crystal	case	theory	remark	shortest La–O interatomic distance involving the solute [Å]	Bader charge of the lanthanum solute [e]	Voronoi cell volume of the La solute [Å3]
La substitution for Hf at the (101) twin boundary in m-HfO2	most stable site, charge -1, one solute atom per 0.82 nm²	DFT-r2SCAN	no finite-size charge correction	2.28	2.16	12.6